HSE06 gives Ba6Bi3O2 (I4/mmm) a mean atomic volume of 37 Å³/atom.

MACE-MPA-0 (machine-learned potential) predicts that Ni2Cu7Sn3 (P3m1) (at 20 GPa) has a mean atomic volume of 12 Å³/atom.

r2SCAN predicts that Nb4Ga2BC (P-3m1, No. 164) has a mean atomic volume of 15 Å³/atom.

PBEsol gives Ta2W3N5 (Amm2, No. 38) (biaxially strained by -1% in the (001) plane) a mean atomic volume of 10 Å³/atom.

r2SCAN predicts that TaVSi6C8 (Pm) (-1.5% uniaxial strain along [100]) has a mean atomic volume of 11 Å³/atom.

PBEsol gives Mo2Mn3Al (Cmmm, No. 65) a mean atomic volume of 12 Å³/atom.

PET-OMat-S (machine-learned potential) predicts that V2CoPd9 (P4/mmm) has a mean atomic volume of 15 Å³/atom.

SevenNet-0 (machine-learned potential) gives MgTi3Fe4 (R-3m) a mean atomic volume of 13 Å³/atom.

MACE-MPA-0 (machine-learned potential) gives Zr3SiO8 (I-42m, No. 121) a mean atomic volume of 11 Å³/atom.

HSE06+D3(BJ) predicts that C18H12N2S2 (P-1) (at 4 GPa) has a mean atomic volume of 9 Å³/atom.

MACE-MPA-0 (machine-learned potential) gives BaCu2SnGe (I4mm, No. 107) a mean atomic volume of 23 Å³/atom.

rVV10 predicts that Ga7AlTe8 (P3m1) has a mean atomic volume of 32 Å³/atom.